DFT results

SiH4* → SiH3* + H* on Ni/Si-terminated NiSi(111) with 8.6 preadsorbed CO per nm², cell cross-section 1.16 nm^2; RPBE//rev-vdW-DF2 (remark: the surface itself rearranges; the layer rearranges into a higher form than its reference, and a lower one may exist; the barrier may be too low, as DFT didn't follow the whole path); reverse activation energy relative to the separately adsorbed products 2.12 eV; apparent activation energy relative to the gas-phase reactant 1.92 eV
the reaction SiHCl3* → SiHCl2* + Cl* on Si-terminated Mo3Si(110) precovered with 5.9 I per nm², 1.35 nm² cell; rev-vdW-DF2 (remark: this method missed its lab check on clean surfaces' barriers; an adsorbed state may be short-lived; the layer rearranges into a higher form than its reference, and a lower one may exist; only an estimate, as no saddle converged); reverse activation energy relative to the separately adsorbed products 0.34 eV
SiH3SiH2SiH2–H bond-breaking step Si3H8* → SiH3SiH2SiH2* + H* on Si-terminated CoSi2(111) with 3.6 CO nm⁻² preadsorbed, cell cross-section 1.12 nm^2; RPBE//rev-vdW-DF2; reverse activation energy relative to the separately adsorbed products 1.14 eV; apparent activation energy relative to the gas-phase reactant 1.27 eV
dissociation step H2(a) → 2 H(a) over Mo(321) with an adlayer of 1.8 C6H6 per nm², cell cross-section 1.67 nm^2; RPBE//rev-vdW-DF2; reverse activation energy relative to the separately adsorbed products 1.21 eV; apparent activation energy relative to the gas-phase reactant -0.01 eV
SiH2I–I bond-breaking step SiH2I2* → SiH2I* + I* on Si-terminated TaSi2(10-12) with 7.9 CH3 nm⁻² preadsorbed, cell cross-section 1.53 nm^2; rev-vdW-DF2 (remark: this method missed its lab check on clean surfaces' barriers; the surface itself rearranges; an adsorbed state may be short-lived; the layer rearranges into a higher form than its reference, and a lower one may exist; the layer has a lower arrangement that the search missed; a lower path, on which other bonds change too, may exist; the barrier may be too low, as DFT didn't follow the whole path); reverse activation energy relative to the separately adsorbed products 2.60 eV
the reaction AlH(CH3)2* → AlH(CH3)* + CH3* on Al/Co-terminated CoAl(110) precovered with 14.3 Al per nm², 0.91 nm² cell; RPBE//rev-vdW-DF2; reverse activation energy relative to the separately adsorbed products 0.64 eV; apparent activation energy relative to the gas-phase reactant -1.12 eV
reaction Si2H6* → 2 SiH3* on Si-terminated IrSi(011) (axes b < a < c) precovered with 2.5 CH2CHCH2 per nm², cell cross-section 1.57 nm^2; rev-vdW-DF2 (remark: this method missed its lab check on clean surfaces' barriers; the path may rise further; only an estimate, as no saddle converged); reverse activation energy relative to the separately adsorbed products 3.22 eV
the reaction SiH3CH3* → CH3* + SiH3* on Co/Si-terminated CoSi(100) precovered with 0.6 iPr-dad per nm², 1.56 nm² cell, iPr-dad: 1,4-diisopropyl-1,4-diazabutadiene; rev-vdW-DF2 (remark: this method missed its lab check on clean surfaces' barriers; the barrier may be too high, as the path starts above the reactants' lowest state); reverse activation energy relative to the separately adsorbed products 1.45 eV; apparent activation energy relative to the gas-phase reactant -0.03 eV
SiH3SiH2–H bond-breaking step Si2H6* → SiH3SiH2* + H* on Si-terminated NbSi2(10-12) with 3.9 N(CH3)2 nm⁻² preadsorbed, cell cross-section 1.53 nm^2; RPBE//rev-vdW-DF2 (remark: the surface itself rearranges; the layer rearranges into a higher form than its reference, and a lower one may exist; an adsorbed state may be short-lived); reverse activation energy relative to the separately adsorbed products 0.85 eV
SiHCl3(ads) → SiHCl2(ads) + Cl(ads) on MoSi2(112) (tetragonal, Si termination, F precoverage 14.5 nm⁻²), cell cross-section 1.24 nm^2; optB88-vdW//rev-vdW-DF2 (remark: the same calculation in rev-vdW-DF2 missed its lab check on clean surfaces' barriers; the surface itself rearranges; the layer rearranges into a higher form than its reference, and a lower one may exist; an adsorbed state may be short-lived; the layer has a lower arrangement that the search missed; may include a further rebuilding of the surface); reverse activation energy relative to the separately adsorbed products 2.49 eV
elementary step O3* → O2* + O* on O-covered Rh(111) with 9.9 preadsorbed O atoms per nm², cell cross-section 1.01 nm^2; r2SCAN+rVV10//rev-vdW-DF2 (remark: the same calculation in rev-vdW-DF2 missed its lab check on clean surfaces' barriers; the layer rearranges into a higher form than its reference, and a lower one may exist; the saddle has no imaginary mode on a rigid slab; the search may have missed a lower arrangement of the layer; the slab's lower magnetic state isn't used); reverse activation energy relative to the separately adsorbed products 2.21 eV
reaction Si2H6* → 2 SiH3* on Si-terminated PtSi(011) (axes b < a < c) precovered with 17.7 Pt per nm², cell cross-section 1.58 nm^2; r2SCAN+rVV10//rev-vdW-DF2 (remark: the same calculation in rev-vdW-DF2 missed its lab check on clean surfaces' barriers; a bond is so stretched that an adsorbate may be little more than its pieces; only an estimate, as no saddle converged; a reactant or product has no intact minimum); reverse activation energy relative to the separately adsorbed products 3.55 eV
the reaction SiH2Cl2* → SiH2Cl* + Cl* on Ni-terminated δ-Ni2Si(100) (axes b < a < c) precovered with 5.7 Cl per nm², 1.05 nm² cell; rev-vdW-DF2 (remark: this method missed its lab check on clean surfaces' barriers; the barrier may be too high, as the path starts above the reactants' lowest state); reverse activation energy relative to the separately adsorbed products 0.95 eV; apparent activation energy relative to the gas-phase reactant -0.54 eV; change in transition-state energy from the clean surface, with both energies relative to the gas 0.74 eV
the reaction SiH2Cl2* → SiHCl2* + H* on Ru/Si-terminated CsCl-type RuSi(110) precovered with 7.2 Cl per nm², 0.97 nm² cell; r2SCAN+rVV10//rev-vdW-DF2 (remark: the same calculation in rev-vdW-DF2 missed its lab check on clean surfaces' barriers; the layer rearranges into a higher form than its reference, and a lower one may exist; an adsorbed state may be short-lived; the surface itself rearranges); reverse activation energy relative to the separately adsorbed products 0.43 eV
AlH(CH3)2* → Al(CH3)2* + H* on Al/Ni-terminated NiAl(110) with 2.4 acac per nm², 1.64 nm² cell, acac: acetylacetonate; RPBE//rev-vdW-DF2 (remark: the layer rearranges into a lower form than its reference); reverse activation energy relative to the separately adsorbed products 0.48 eV
HCOOH* → HCO* + OH* on CH2CHCH2-precovered Ru(0001) (2.9 CH2CHCH2/nm²), cell cross-section 1.02 nm^2; rev-vdW-DF2 (remark: this method missed its lab check on clean surfaces' barriers; an adsorbed state may be short-lived); reverse activation energy relative to the separately adsorbed products 0.76 eV